Simulation summary

We ran HSE06 on r2SCAN geometries on a Zn atom (bonded to 4 O; 3.87 Å from the defect) at an O vacancy holding one H (charge -1; as H on metal; the missing O was bonded to 1 In, 1 Ga and 2 Zn; nearest metals Ga at 1.7 Å, Zn at 2.0 Å, Zn at 2.4 Å, In at 3.1 Å and Ga at 3.2 Å) in amorphous-phase InGaZnO₄ (remark: such values missed their lab check; a learned potential made the glass; it may ionize in a larger cell; metals trap two of the electrons, and in HSE06 such forms are almost never as stable as charge +1) and found that its ⁶⁷Zn NQCC (C_Q) is 22.0 MHz. When the Σ77 (8-23)[11-2] symmetric tilt grain boundary in bcc W is calculated with r²SCAN, the minimum W-W internuclear distance is 2.48 Å. We ran rev-vdW-DF2 on the reaction Ru(C6H6)(tmm)(g) + H2(g) → Ru(s) + C6H6(g) + 2 C2H4(g) (tmm: trimethylenemethane) (remark: this method missed its lab check, putting depositions too far uphill) and found that its electronic contribution to the reaction energy is -1.18 eV, its ΔrG at 200 °C, pi = 1 bar for every gas is -2.03 eV, its ΔrG at 300 °C, pi = 1 bar for every gas is -2.23 eV and its ΔrG at 400 °C, pi = 1 bar for every gas is -2.42 eV. We ran r²SCAN on an H atom (of a hydroxyl; nearest O at 0.983 and 1.80 Å; its O has Ga at 1.95 Å (which has 5 O), In at 2.37 Å (4 O), In at 2.39 Å (6 O)) at interstitial H (charge -1; as a hydroxyl; nearest metals Ga at 2.5 Å, In at 2.7 Å, Ga at 2.8 Å, In at 3.1 Å and Ga at 3.3 Å) in amorphous ternary oxide containing indium and gallium in a mole ratio of 1 to 1 (remark: such values missed their lab check, which had only other elements; a learned potential made the glass; it may ionize in a larger cell; metals trap two of the electrons, and in HSE06 such forms are almost never as stable as charge +1; includes a lasting rearrangement of the glass) and found that its ²H QCC (C_Q) is 0.240 MHz and its η (EFG) is 0.03.